Ga-Zn-O in the amorphous phase (Ga:Zn at. ratio 5:1), Ga atom (bonded to 4 O; 3.99 Å from the defect) at an O vacancy (charge +2; the missing O was bonded to 3 Ga; nearest metals Ga at 1.9 Å, Ga at 2.2 Å, Ga at 2.3 Å, Ga at 3.0 Å and Ga at 3.5 Å) / LAK on r²SCAN geometries (remark: such values missed their lab check; a learned potential made the glass) / gallium-71 quadrupolar coupling C_Q -15.6 MHz
Ga-Zn-O in the amorphous phase (Ga:Zn at. ratio 1:1), Ga atom (bonded to 5 O; to 4 O without the defect; 3.71 Å from the defect) at interstitial H (charge -1; as a hydroxyl; nearest metals Zn at 2.4 Å, Ga at 2.5 Å, Ga at 2.6 Å, Zn at 2.7 Å and Ga at 3.0 Å) / HSE06 on r²SCAN geometries (remark: such values missed their lab check; a learned potential made the glass; metals trap two of the electrons; includes a lasting rearrangement of the glass) / gallium-71 quadrupolar coupling C_Q 13.2 MHz
In-Ga-O in the amorphous phase (In:Ga at. ratio 1:5), Ga atom (bonded to 4 O at 1.81 to 1.87 Å), defect-free, melt-quenched sample 4 / r2SCAN (remark: such values missed their lab check; a learned potential made the glass) / gallium-71 quadrupolar coupling C_Q 10.1 MHz / asymmetry parameter of the nuclear quadrupole interaction 0.80
Ga$_2$O$_3$ in the amorphous phase, Ga atom (neighbours O at 1.84, 1.87, 1.95 and 2.31 Å; H at 1.67 Å; nearest metal Ga at 3.15 Å; 1.67 Å from the defect) at an O vacancy holding one H (charge +1; as H on metal; the missing O was bonded to 3 Ga; nearest metals Ga at 1.7 Å, Ga at 2.1 Å, Ga at 2.3 Å, Ga at 3.3 Å and Ga at 3.3 Å) / LAK on r²SCAN geometries (remark: such values missed their lab check; a learned potential made the glass) / gallium-71 quadrupolar coupling C_Q -21.9 MHz / asymmetry parameter of the nuclear quadrupole interaction 0.30
In-Ga-O in the amorphous phase (In:Ga at. ratio 1:2), Ga atom (bonded to 4 O at 1.77 to 1.94 Å), defect-free, melt-quenched sample 4 / HSE06 on r²SCAN geometries (remark: such values missed their lab check; a learned potential made the glass) / gallium-71 quadrupolar coupling C_Q 23.4 MHz
a-In–Ga–Zn–O with cation ratio In:Ga:Zn = 1:4:1, Ga atom (bonded to 4 O at 1.81 to 1.90 Å) (the highest in coupling of 3 such), defect-free, melt-quenched sample 6 / HSE06 on r²SCAN geometries (remark: such values missed their lab check; a learned potential made the glass) / gallium-71 quadrupolar coupling C_Q 15.8 MHz
amorphous In-Ga-Zn oxide (In:Ga:Zn = 1:3:6), Ga atom (bonded to 4 O at 1.82 to 1.96 Å), defect-free, quenched sample 6 / HSE06 on r²SCAN geometries (remark: such values missed their lab check; a learned potential made the glass) / gallium-71 quadrupolar coupling C_Q 19.9 MHz
a-In–Ga–Zn–O with cation ratio In:Ga:Zn = 2:3:1, Ga atom (bonded to 5 O; 3.62 Å from the defect) at an O vacancy holding one H (charge -1; as H on metal; the missing O was bonded to 1 In, 2 Ga and 1 Zn; nearest metals In at 1.6 Å, Ga at 2.0 Å, Ga at 2.1 Å, Zn at 2.7 Å and Ga at 3.5 Å) / LAK on r²SCAN geometries (remark: such values missed their lab check; a learned potential made the glass; it may ionize in a larger cell; metals trap two of the electrons, and in HSE06 such forms are almost never as stable as charge +1) / gallium-71 quadrupolar coupling C_Q 9.5 MHz
Ga-Zn-O in the amorphous phase (Ga:Zn at. ratio 1:2), Ga atom (bonded to 4 O; 3.91 Å from the defect) at interstitial H (charge -1; as a hydroxyl; nearest metals Ga at 2.4 Å, Ga at 2.5 Å, Zn at 2.8 Å, Ga at 2.8 Å and Zn at 3.3 Å) / r2SCAN (remark: such values missed their lab check; a learned potential made the glass; it may ionize in a larger cell; metals trap two of the electrons, and in HSE06 such forms are almost never as stable as charge +1; includes a lasting rearrangement of the glass) / gallium-71 quadrupolar coupling C_Q 11.0 MHz / asymmetry parameter of the nuclear quadrupole interaction 0.78
amorphous Ga-Zn oxide (Ga:Zn = 2:1), Ga atom (with a share of the trapped electrons; neighbours O at 1.84, 1.95 and 2.07 Å; nearest metal Ga at 2.64 Å; 1.54 Å from the defect) at an O vacancy (charge 0; the missing O was bonded to 3 Ga; nearest metals Ga at 1.4 Å, Ga at 1.5 Å, Ga at 2.8 Å, Ga at 3.4 Å and Ga at 3.6 Å) / HSE06 on r²SCAN geometries (remark: such values missed their lab check; a learned potential made the glass; includes a lasting rearrangement of the glass; the sign means little, as η is near 1) / gallium-71 quadrupolar coupling C_Q 24.5 MHz / asymmetry parameter of the nuclear quadrupole interaction 0.96